DFT results

VMo₃S₂Se₆ (No. 156) was studied in r2SCAN+D3(BJ), where its lowest zone-center optical phonon frequency (negative if imaginary) equals 18.12 cm^-1.